First-principles data

We ran r2SCAN+rVV10 on CdCl2-type CdBr2 and found that its ρ is 5.24 g cm⁻³, its energy above the convex hull of competing phases is -110 meV/atom and its cohesive energy of the solid is 2.48 eV per atom. When it is measured, the density is 5.192 g/cm³ (C19) and the cohesive energy is 2.27 eV per atom.

When Ca4LaSbTe4 in I4/m is calculated with DFT-r2SCAN, the ρ is 4.65 g cm⁻³, the energy above the convex hull of competing phases is 33 meV/atom and the cohesive energy of the solid is 4.20 eV per atom.

We ran r2SCAN+rVV10 on AlHSe in Pbca and found that its ρ is 3.07 g cm⁻³ and its cohesive energy of the solid is 3.47 eV per atom.

When CePtAl4Ge2 in R-3m is calculated with DFT-r2SCAN, the ρ is 6.04 g cm⁻³, the energy above the convex hull of competing phases is -70 meV/atom, the cohesive energy of the solid is 4.72 eV per atom and the electronic DOS g(EF) is 0.25 per eV per atom.

We ran DFT-r2SCAN on LiMgAlF6 in P42nm and found that its ρ is 3.18 g cm⁻³, its energy above the convex hull of competing phases is -11 meV/atom and its cohesive energy of the solid is 5.07 eV per atom.

We ran DFT-PBE on CuGaCl4 in I-4 and found that its ρ is 2.64 g cm⁻³ and its cohesive energy of the solid is 2.93 eV per atom.

We ran DFT-r2SCAN on Li3(BF4)F2 in P-3m1 and found that its ρ is 2.16 g cm⁻³, its energy above the convex hull of competing phases is 122 meV/atom and its cohesive energy of the solid is 4.67 eV per atom.

When anti-Ruddlesden–Popper Ba4As2O in I4/mmm is calculated with r2SCAN+rVV10, the ρ is 5.23 g cm⁻³, the energy above the convex hull of competing phases is -26 meV/atom and the cohesive energy of the solid is 4.36 eV per atom.

When Li2Mg5Ge3 in P3m1 is calculated with DFT-r2SCAN, the ρ is 3.01 g cm⁻³, the energy above the convex hull of competing phases is 6 meV/atom and the cohesive energy of the solid is 2.69 eV per atom.

We ran DFT-PBE on Y2Ta3Si4 in P21/c and found that its ρ is 8.58 g cm⁻³, its energy above the convex hull of competing phases is -51 meV/atom, its cohesive energy of the solid is 6.44 eV per atom and its electronic DOS g(EF) is 0.44 per eV per atom.

When Sr3Al2Si4 in P-62m is calculated with DFT-r2SCAN, the ρ is 3.30 g cm⁻³, the energy above the convex hull of competing phases is 17 meV/atom, the cohesive energy of the solid is 3.91 eV per atom and the electronic DOS g(EF) is 0.41 per eV per atom.

When hollandite-type KCr4O8 is calculated with r2SCAN+rVV10, the ρ is 4.51 g cm⁻³, the energy above the convex hull of competing phases is -5 meV/atom, the cohesive energy of the solid is 5.30 eV per atom and the electronic DOS g(EF) is 0.24 per eV per atom.

We ran DFT-r2SCAN on Np2In5Sn in P4/mmm and found that its ρ is 9.62 g cm⁻³, its energy above the convex hull of competing phases is 36 meV/atom, its cohesive energy of the solid is 3.38 eV per atom and its electronic DOS g(EF) is 0.47 per eV per atom.

When Si3O5(OH)2 in C2/c is calculated with r2SCAN+rVV10, the ρ is 2.38 g cm⁻³, the energy above the convex hull of competing phases is 23 meV/atom and the cohesive energy of the solid is 5.79 eV per atom. Measurements on Si3O5(OH)2 (silhydrite) find a density of 2.141 g/cm³ (measured specific gravity).

We ran r2SCAN+rVV10 on NaH4BO4 in P21 and found that its ρ is 2.07 g cm⁻³, its energy above the convex hull of competing phases is 16 meV/atom and its cohesive energy of the solid is 4.45 eV per atom. As measured, NaH4BO4 (triclinic, P-1) has a density of 1.91 g/cm³.

We ran r2SCAN+U on NaCo2O4 in Pmma and found that its ρ is 4.54 g cm⁻³ and its energy above the convex hull of competing phases is 20 meV/atom.